- wurtzite AlN, Ca incorporated on the Al sublattice adjacent to Ca incorporated on the Al sublattice (CaAl–CaAl), charge -1, spin 1/2, about Cs symmetry, nucleus: Al with 4 N at 1.84 to 1.91 Å, 2.99 Å from the atom with the most spin: r2SCAN on HSE06 geometries (remark: the isotropic part lacks core polarization) ²⁷Al isotropic hyperfine coupling constant 0.63 MHz, ²⁷Al anisotropic hyperfine constant b (A∥ = a + 2b) 0.41 MHz